Simulation summary

crystal & case & theory & remark & result \\
\hline
low-density a-InGaZnO$_{4}$ (ρ = 5.24 g/cm³) & Zn atom (neighbours O at 1.94, 1.96, 1.99 and 2.12 Å; nearest metal Zn at 3.07 Å; 2.71 Å from the defect) at interstitial H (charge +1; as a hydroxyl; nearest metals In at 2.6 Å, Zn at 2.7 Å, Zn at 2.7 Å, Zn at 2.7 Å and Ga at 3.3 Å) & DFT (r2SCAN) & such values missed their lab check; a learned potential made the glass & quadrupole coupling C_Q of ⁶⁷Zn 13.0 MHz; field-gradient asymmetry η 0.71 \\
alpha-quartz SiO$_{2}$ & interstitial O, charge -1, spin 1/2, about C1 symmetry, nucleus: Si with 5 O at 1.65 to 1.82 Å, 1.82 Å from the atom with the most spin & hybrid DFT (HSE06) & the isotropic part lacks core polarization & principal ²⁹Si hyperfine value (smallest in size) 50.2 MHz; principal ²⁹Si hyperfine value (middle in size) 55.5 MHz; principal ²⁹Si hyperfine value (largest in size) 57.1 MHz \\